{"compound": "a-HfO2 between platinum (111) contacts", "system": "Pt atom (bonded to 1 O at 2.03 Å and 9 Pt at 2.70 to 3.00 Å; in the electrode's outer plane) in a stack", "method": "r2SCAN ΔSCF", "remark": "atoms' shifts narrowly missed their lab check; one small model of the interface; the stack has a lower, rebuilt form", "ΔBE (Pt 4f, vs. electrode-interior mean) [eV]": 0.40}
{"compound": "a-SiO2 between platinum (111) contacts", "system": "Pt atom (bonded to 9 Pt at 2.69 to 2.83 Å; in the electrode's outer plane) in a stack", "method": "PBEsol ΔSCF on r2SCAN geometries", "remark": "atoms' shifts narrowly missed their lab check; one small model of the interface; the stack has a lower, rebuilt form", "ΔBE (Pt 4f, vs. electrode-interior mean) [eV]": -0.42, "initial-state (IS) term of the Pt 4f core-level shift (CLS) with the mean line inside the electrode set to zero [eV]": -0.43, "final-state effect on the platinum 4f binding energy relative to the average inside the electrode [eV]": 0.01}
{"compound": "a-ZrO2 between platinum (111) contacts", "system": "Pt atom (bonded to 9 Pt at 2.75 to 2.85 Å and 1 Zr at 2.77 Å; in the electrode's outer plane) in a stack", "method": "r2SCAN ΔSCF", "remark": "atoms' shifts narrowly missed their lab check; one small model of the interface", "ΔBE (Pt 4f, vs. electrode-interior mean) [eV]": -0.11}
{"compound": "β-Si3N4", "space_group": "P63/m, hexagonal", "system": "platinum at an interstitial site, charge 0, atom: Pt with 9 N at 2.37 to 2.92 Å and 5 Si at 2.67 to 3.06 Å, part of the defect", "method": "r2SCAN ΔSCF", "remark": "such values missed their lab check, which had only other elements", "Pt 4f XPS chemical shift vs. Pt on the Si site (q = 0) [eV]": -4.33, "initial-state Pt 4f binding-energy shift with respect to the Pt_Si defect with charge 0 [eV]": -4.94, "final-state screening term in ΔEB(Pt 4f) relative to Pt_Si(q = 0) [eV]": 0.61}